compound	system	functional	result
[Cr(C2H3O2)(H2O)5]2+ in water	octahedral, quartet, ligand bound by 1 carboxyl O; ligand, in any protonation state: acetate	ωB97M-V/SMD//B3LYP-D4 with no outer waters	HOMO level -10.814 eV; LUMO energy (may be a diffuse state) -0.162 eV; continuum-model energy of solvation -943.2 kJ mol⁻¹; electric dipole moment μ (centre-of-mass origin) 12.93 D
[Cd(HO2)2(H2O)4](aq)	octahedral, singlet, ligand bound by 2 O, protonated at O ×2; ligand, in any protonation state: peroxide	ωB97M-V/SMD//B3LYP-D4 with no outer waters	HOMO level -9.086 eV; LUMO energy (may be a diffuse state) 0.599 eV; continuum-model energy of solvation -158.3 kJ mol⁻¹; μ 5.78 D
aqueous [AuCl3(H2O)]	square planar, singlet	ωB97M-V/SMD//B3LYP-D4 with no outer waters	HOMO level -10.664 eV; LUMO energy (may be a diffuse state) -2.489 eV; continuum-model energy of solvation -72.8 kJ mol⁻¹; μ 8.38 D
[RhCl5(H2O)]²⁻ anion in water	octahedral structure, 2S + 1 = 1	ωB97M-V/SMD//B3LYP-D4 with no outer waters	HOMO level -8.944 eV; LUMO energy (may be a diffuse state) 0.049 eV; continuum-model energy of solvation -727.0 kJ mol⁻¹; electric dipole moment μ (centre-of-mass origin) 7.54 D